Computed values

Formula	Symmetry	System	Theory	Result
Ti2Nb3CN4	Immm	-1.2% biaxial strain in the (010) plane	DFT (PBEsol)	lattice parameter a 3.012 Å; unit-cell edge length b 4.339 Å; unit cell dimension c 15.21 Å; density ρ 7.391 g/cm3; average nearest-neighbor distance 2.132 Å; shortest N–neighbor distance in the first coordination shell 2.110 Å
PtPdGeSi	#11	-	DFT (r2SCAN)	lattice parameter a 5.661 Å; unit-cell edge length b 3.605 Å; unit cell dimension c 6.142 Å; density ρ 10.65 g/cm3; average nearest-neighbor distance 2.450 Å; lattice parameter β (conventional cell) 90.06 deg
TaRu2IrO8	#44	at 10 GPa	DFT (r2SCAN)	lattice parameter a 6.361 Å; unit-cell edge length b 6.477 Å; unit cell dimension c 6.127 Å; density ρ 9.253 g/cm3; average nearest-neighbor distance 1.945 Å
ZnCdGe2O6	#146	at 10 GPa	DFT (PBEsol)	lattice parameter a 5.008 Å; unit cell dimension c 13.96 Å; density ρ 6.884 g/cm3; average nearest-neighbor distance 1.904 Å; mean bond length between the Ge site and its 6 nearest neighbours 1.897 Å
PbZrNAs	P3m1	at 1 GPa	rev-vdW-DF2	lattice parameter a 3.451 Å; unit cell dimension c 8.541 Å; density ρ 7.303 g/cm3; average nearest-neighbor distance 2.423 Å; shortest As–neighbor distance in the first coordination shell 2.670 Å; maximum first-shell bond length around arsenic 2.670 Å
Hf2ZrV	#44	-	DFT (PBE)	lattice parameter a 3.381 Å; unit-cell edge length b 9.843 Å; unit cell dimension c 4.939 Å; density ρ 10.09 g/cm3; average nearest-neighbor distance 2.808 Å; shortest Hf–neighbor distance in the first coordination shell 2.790 Å
RhCuAl4	#123	-	DFT (PBEsol)	lattice parameter a 4.246 Å; unit cell dimension c 5.442 Å; density ρ 4.645 g/cm3; average nearest-neighbor distance 2.521 Å; shortest Al–neighbor distance in the first coordination shell 2.521 Å; maximum first-shell bond length around aluminum 3.002 Å
W3Mo5N8	P-6m2	at 20 GPa	DFT (r2SCAN)	lattice parameter a 2.800 Å; unit cell dimension c 22.67 Å; density ρ 12.34 g/cm3; average nearest-neighbor distance 2.129 Å; shortest Mo–neighbor distance in the first coordination shell 2.108 Å; maximum first-shell bond length around molybdenum 2.178 Å